First-principles data

C₃Hf₆NO₂ in C2/m, #12 by r2SCAN => electron occupation of the 2p subshell per nitrogen atom 4.1, centre of gravity of the occupied N 2p states with respect to the Fermi energy -5.48 eV
O₆SbScV in C2/c, #15 by r²SCAN+U => electron occupation of the 5p subshell per antimony atom 1.0, VBM-referenced center of mass of the occupied Sb 5p partial DOS -5.77 eV, electron occupation of the 2p subshell per oxygen atom 5.0, VBM-referenced center of mass of the occupied O 2p partial DOS -3.54 eV
LaP₂Zn₂ in P-3m1, #164 by r2SCAN => electron occupation of the 5d subshell per lanthanum atom 2.3, centre of gravity of the occupied La 5d states with respect to the Fermi energy -3.48 eV, electron occupation of the 4f subshell per lanthanum atom 0.2, centre of gravity of the occupied La 4f states with respect to the Fermi energy -2.58 eV, electron occupation of the 3d subshell per zinc atom 10, centre of gravity of the occupied Zn 3d states with respect to the Fermi energy -8.29 eV
ErMnGe in Pnma by r2SCAN => electron occupation of the 5d subshell per erbium atom 2.2, centre of gravity of the occupied Er 5d states with respect to the Fermi energy -2.36 eV, electron occupation of the 3d subshell per manganese atom 5.5, centre of gravity of the occupied Mn 3d states with respect to the Fermi energy -3.12 eV, electron occupation of the 4s subshell per germanium atom 1.4, centre of gravity of the occupied Ge 4s states with respect to the Fermi energy -9.07 eV
δ-NbNi₃ by r2SCAN => electron occupation of the 4d subshell per niobium atom 4.4, centre of gravity of the occupied Nb 4d states with respect to the Fermi energy -3.23 eV, electron occupation of the 3d subshell per nickel atom 8.8, centre of gravity of the occupied Ni 3d states with respect to the Fermi energy -2.22 eV
AgAu₅Zn₆ in Immm, #71 by r2SCAN => electron occupation of the 4d subshell per silver atom 9.9, centre of gravity of the occupied Ag 4d states with respect to the Fermi energy -5.37 eV, electron occupation of the 5d subshell per gold atom 9.8, centre of gravity of the occupied Au 5d states with respect to the Fermi energy -5.18 eV, electron occupation of the 3d subshell per zinc atom 10, centre of gravity of the occupied Zn 3d states with respect to the Fermi energy -7.93 eV
IrMn₄Nb in F-43m, #216 by r2SCAN => electron occupation of the 4d subshell per niobium atom 4.4, centre of gravity of the occupied Nb 4d states with respect to the Fermi energy -2.49 eV, electron occupation of the 3d subshell per manganese atom 5.7, centre of gravity of the occupied Mn 3d states with respect to the Fermi energy -2.65 eV, electron occupation of the 5d subshell per iridium atom 8.0, centre of gravity of the occupied Ir 5d states with respect to the Fermi energy -3.03 eV
α-Fe₂O₅P by r²SCAN+U => electron occupation of the 3d subshell per iron atom 5.9, VBM-referenced center of mass of the occupied Fe 3d partial DOS -4.95 eV, electron occupation of the 3p subshell per phosphorus atom 1.0, VBM-referenced center of mass of the occupied P 3p partial DOS -6.92 eV, electron occupation of the 2p subshell per oxygen atom 5.1, VBM-referenced center of mass of the occupied O 2p partial DOS -4.50 eV
K₂NdP₂S₇ in P2₁/c, #14 by r²SCAN+rVV10 => electron occupation of the 3p subshell per potassium atom 6.0, VBM-referenced center of mass of the occupied K 3p partial DOS -12.90 eV, electron occupation of the 5d subshell per neodymium atom 1.8, electron occupation of the 3p subshell per phosphorus atom 2.9, electron occupation of the 3p subshell per sulfur atom 4.7, VBM-referenced center of mass of the occupied S 3p partial DOS -2.10 eV
C₆H₁₈Mn₂O₁₆ in P-1, #2 by r²SCAN+U+rVV10 => electron occupation of the 3d subshell per manganese atom 5.2, VBM-referenced center of mass of the occupied Mn 3d partial DOS -1.91 eV, electron occupation of the 1s subshell per hydrogen atom 0.4, VBM-referenced center of mass of the occupied H 1s partial DOS -7.73 eV, electron occupation of the 2p subshell per carbon atom 2.0, VBM-referenced center of mass of the occupied C 2p partial DOS -6.37 eV
F₇GeY in P2₁, #4 by r2SCAN => electron occupation of the 2p subshell per fluorine atom 5.6, VBM-referenced center of mass of the occupied F 2p partial DOS -1.75 eV
W2MoTe2Se2S2 in P3m1 by r²SCAN+rVV10 => electron occupation of the 5d subshell per tungsten atom 5.1, VBM-referenced center of mass of the occupied W 5d partial DOS -3.39 eV, electron occupation of the 4d subshell per molybdenum atom 5.2, VBM-referenced center of mass of the occupied Mo 4d partial DOS -3.38 eV, electron occupation of the 5s subshell per tellurium atom 1.8, VBM-referenced center of mass of the occupied Te 5s partial DOS -11.44 eV
BiBr₈InSn₂ in P-1, #2 by r²SCAN+rVV10 => electron occupation of the 5s subshell per tin atom 1.9, VBM-referenced center of mass of the occupied Sn 5s partial DOS -5.42 eV, electron occupation of the 5p subshell per tin atom 1.5, electron occupation of the 4p subshell per bromine atom 5.4, VBM-referenced center of mass of the occupied Br 4p partial DOS -2.60 eV
TiCuSi2 in P4/nmm by r2SCAN => electron occupation of the 3d subshell per titanium atom 3.2, centre of gravity of the occupied Ti 3d states with respect to the Fermi energy -1.91 eV, electron occupation of the 3d subshell per copper atom 9.7, centre of gravity of the occupied Cu 3d states with respect to the Fermi energy -3.72 eV, electron occupation of the 3p subshell per silicon atom 3.0, centre of gravity of the occupied Si 3p states with respect to the Fermi energy -3.72 eV
Bi₂La₄N₂S in C2/m, #12 by r²SCAN+rVV10 => electron occupation of the 6p subshell per bismuth atom 3.6, centre of gravity of the occupied Bi 6p states with respect to the Fermi energy -1.93 eV, electron occupation of the 2p subshell per nitrogen atom 3.8, centre of gravity of the occupied N 2p states with respect to the Fermi energy -2.47 eV, electron occupation of the 3p subshell per sulfur atom 4.5, centre of gravity of the occupied S 3p states with respect to the Fermi energy -4.06 eV
B2 CdY in Pm-3m, #221 by r2SCAN => electron occupation of the 4d subshell per yttrium atom 2.4, centre of gravity of the occupied Y 4d states with respect to the Fermi energy -1.60 eV, electron occupation of the 4d subshell per cadmium atom 9.9, centre of gravity of the occupied Cd 4d states with respect to the Fermi energy -8.92 eV